DFT results

crystal, symmetry, system, functional, remark, segregation energy per Si atom from the bulk to the relaxed fracture surface (negative for an embrittler) [eV], relative shift of the relaxed separation work from the pure-crystal value [%], relaxed work of separation W_sep (both surfaces combined) [J/m²]
CoSi2, Fm-3m, "cleavage through a sheet of Si on Co sites in the (111) plane, fluorite-type structure, 2.05 Si per nm² or 1 per 4 primitive cells of the plane, neutral cell, cut between atomic planes 1.53 Å apart, with Si outermost on both sides", r2SCAN+rVV10 on r2SCAN geometries, not checked against measurements, -0.94, -8.0, 3.53